Simulation summary

r²SCAN on HSE06 geometries gives a Mn-for-Ga substitution neighboring a Ge-for-Ga substitution in wurtzite GaN (charge 0, spin 5/2, about C1 symmetry, nucleus: Ga with 4 N at 1.91 to 1.96 Å, 3.18 Å from the atom with the most spin, the higher in isotropic coupling's size of 2 such) a C<sub>Q</sub>(⁶⁹Ga) of -8.89 MHz and an atomic spin population (Voronoi partitioning) of 0.008 electrons. HSE06 gives a Zn-for-Ga substitution neighboring a F-for-O substitution in β-Ga<sub>2</sub>O<sub>3</sub> (C2/m) (charge +1, spin 1/2, on the Ga site with 4 O at a mean 1.84 Å and the O site with 3 Ga at a mean 1.91 Å, about C1 symmetry, nucleus: Ga with 6 O at 1.92 to 2.07 Å, 2.03 Å from the atom with the most spin) (remark: the sign means little, as η is near 1) a C<sub>Q</sub>(⁶⁹Ga) of 11.0 MHz and a η of 0.98.